DFT results

AgSnSb [F-43m], (110) surface, 4.8 Å film
functional: HISS
vacuum work function: 4.71 eV